When Ac<sub>3</sub>Se<sub>2</sub>Te<sub>2</sub> [I2<sub>1</sub>3, no. 199] is calculated with r²SCAN+rVV10, the magnetic moment per atom is 0.00 Bohr magnetons per atom.
When Ge<sub>2</sub>LaSc<sub>2</sub>Th [P4/mmm, no. 123] is calculated with DFT (r2SCAN), the site magnetic moment (max.) is 0.35 μB, the saturation magnetic polarisation J<sub>s</sub> is 0.18 T, the absolute spin polarisation at the Fermi level is 14 % and the energy by which FM order is favored over the best competing order is 6 meV per magnetic atom.
We ran DFT (r2SCAN) on Be<sub>2</sub>O<sub>7</sub>SiY<sub>2</sub> [P2<sub>1</sub>, no. 4] and found that its B<sub>0</sub> is 167 GPa.
We ran r²SCAN+rVV10 on the (0001) surface plane of AuNdS<sub>2</sub> [R-3m, no. 166] and found that its surface energy γ is 0.38 J m⁻².